Calculated properties

Calculations on Pd2Ni6N(111) (Fm-3m, no. 225) (16.9 Å thin film) with r2SCAN yield a γ_surf of 1.91 J m⁻².
With HISS, we obtain for laurionite-type SrHOI(010) (10.5 Å thin film) (remark: doubtful: it includes the strain energy of another functional's geometry) a γ_surf of 0.45 J m⁻².
With LDA, we obtain for the (11-20) surface of AgCu3Ni2Sn2 (R-3m) (10.7 Å film) (remark: doubtful: it includes the strain energy of another functional's geometry) a γ_surf of 1.32 J m⁻².
Calculations on Ti4Nb2CN5(100) (C2/m, no. 12) (9.1 Å thin film) with HSE06 (remark: doubtful: it includes the strain energy of another functional's geometry) yield a γ_surf of 2.61 J m⁻².
Calculations on In6Al7(10-11) (R-3m, no. 166) (14.3 Å thin film) with PET-MAD-S 1.6 (machine-learned potential) yield a γ_surf of 0.60 J m⁻².
Calculations on V2CoNi2Si4(100) (I4mm, no. 107) (5.7 Å thin film) with HSE06 (remark: doubtful: it includes the strain energy of another functional's geometry) yield a γ_surf of 1.76 J m⁻².
With r2SCAN, we obtain for Ag2Al(100) (C2/m, no. 12) (19.8 Å thin film) a γ_surf of 1.08 J m⁻².
With PBEsol, we obtain for CsFe2Se3(110) (Cmcm, no. 63) (22.1 Å thin film) a γ_surf of 0.13 J m⁻².